## RbKSe (F-43m)
G₀W₀@r²SCAN results
calculated smallest vertical QP gap minus fundamental QP gap (G₀W₀ without e–h interaction): 0.22 eV

## rubidium silanide (RbSiH3) (No. 11)
G₀W₀@r²SCAN results
calculated smallest vertical QP gap minus fundamental QP gap (G₀W₀ without e–h interaction): 0.28 eV

## calcium hexafluorosilicate (CaSiF6) (No. 225)
G₀W₀@r²SCAN results
calculated smallest vertical QP gap minus fundamental QP gap (G₀W₀ without e–h interaction): 0.00 eV

## ordered Ba0.8Ca0.2S (No. 166)
G₀W₀@r²SCAN results
calculated smallest vertical QP gap minus fundamental QP gap (G₀W₀ without e–h interaction): 0.29 eV

## Cs3AlO3 (C2/m)
G₀W₀@r²SCAN results
calculated smallest vertical QP gap minus fundamental QP gap (G₀W₀ without e–h interaction): 0.14 eV

## KAlSCl2 (No. 46)
G₀W₀@r²SCAN results
calculated smallest vertical QP gap minus fundamental QP gap (G₀W₀ without e–h interaction): 0.00 eV

## lithium oxalate (Li2C2O4) (No. 12)
G₀W₀@r²SCAN results
calculated smallest vertical QP gap minus fundamental QP gap (G₀W₀ without e–h interaction): 0.29 eV

## SrCaSiO4 (P21/c)
G₀W₀@r²SCAN results
calculated smallest vertical QP gap minus fundamental QP gap (G₀W₀ without e–h interaction): 0.00 eV

## CdInAsS (No. 160)
G₀W₀@r²SCAN results
calculated smallest vertical QP gap minus fundamental QP gap (G₀W₀ without e–h interaction): 0.00 eV

## KMgBr3 (Pnma)
G₀W₀@r²SCAN results
calculated smallest vertical QP gap minus fundamental QP gap (G₀W₀ without e–h interaction): 0.00 eV

## LiBeH3 (No. 2)
G₀W₀@r²SCAN results
calculated smallest vertical QP gap minus fundamental QP gap (G₀W₀ without e–h interaction): 0.06 eV

## ordered Cs0.5Na0.5Br (No. 123)
G₀W₀@r²SCAN results
calculated smallest vertical QP gap minus fundamental QP gap (G₀W₀ without e–h interaction): 0.17 eV